{"compound": "Ga6TeSe2S3", "system": "sheet", "method": "HSE06@PBE", "remark": "doubtful", "electron affinity χ [eV]": 3.8}
{"compound": "PbS (lead sulfide)", "system": "sheet", "method": "HSE06@PBE", "electron affinity χ [eV]": 2.7}
{"compound": "PtS3SeTi", "system": "sheet, in the SnPtS3Se lattice", "method": "r²SCAN", "remark": "doubtful", "electron affinity χ [eV]": 5.6}
{"compound": "Sn2SSe", "system": "sheet, -1.2% uniaxial strain along a shortest lattice vector", "method": "SCAN", "remark": "doubtful", "electron affinity χ [eV]": 3.2}
{"compound": "ordered PbS0.5Se0.5", "system": "sheet", "method": "GGA-PBE", "remark": "doubtful", "electron affinity χ [eV]": 3.2}
{"compound": "Sc2Sb4Te9", "system": "sheet", "method": "r²SCAN", "electron affinity χ [eV]": 4.1}
{"compound": "ZnO (zinc oxide)", "system": "sheet", "method": "PBE+D3", "electron affinity χ [eV]": 3.3}
{"compound": "ordered GaTe0.25Se0.25S0.5", "system": "sheet", "method": "GGA-PBEsol", "remark": "doubtful", "electron affinity χ [eV]": 4.0}
{"compound": "TiBr3", "system": "sheet", "method": "r²SCAN", "electron affinity χ [eV]": 4.9}
{"compound": "SSeZr", "system": "sheet", "method": "r²SCAN", "remark": "doubtful", "electron affinity χ [eV]": 5.6}
{"compound": "ordered MoS0.5Se1.5", "system": "sheet", "method": "DFT-LDA", "remark": "doubtful", "electron affinity χ [eV]": 3.9}
{"compound": "BiSb3Te6", "system": "sheet, +3% equibiaxial in-plane strain", "method": "RPBE+D3", "electron affinity χ [eV]": 4.5}
{"compound": "CdMg5O6", "system": "sheet", "method": "GGA-PBEsol", "remark": "doubtful", "electron affinity χ [eV]": 3.0}
{"compound": "HfS2 (hafnium disulfide)", "system": "sheet", "method": "rev-vdW-DF2", "electron affinity χ [eV]": 5.3}
{"compound": "Bi2GeTe4", "system": "sheet, +2% uniaxial strain along the shortest lattice vector", "method": "PBE0@PBE", "remark": "doubtful", "electron affinity χ [eV]": 4.0}
{"compound": "O2SnZn", "system": "sheet", "method": "DFT-LDA", "remark": "doubtful", "electron affinity χ [eV]": 2.6}